DFT results

Zr-Fe-Co compound Zr₅Fe₄Co (space group P4/mmm)
functional: GGA-PBEsol
shear sound speed (polycrystalline): 2.620 km/s
θD from the mean sound velocity: 353.1 K

MgCrO3 (space group R-3)
functional: GGA-PBEsol
shear sound speed (polycrystalline): 4.268 km/s
θD from the mean sound velocity: 666.0 K

Mn5Fe3Co4Si4 (space group P-43m)
functional: PET-OMat-S (machine-learned potential)
shear sound speed (polycrystalline): 3.853 km/s
θD from the mean sound velocity: 575.5 K

Ta-Mn-Cu-Pt compound Ta₂MnCuPt₁₂ (space group I4/mmm)
functional: SevenNet-0 (machine-learned potential)
shear sound speed (polycrystalline): 1.583 km/s
θD from the mean sound velocity: 213.9 K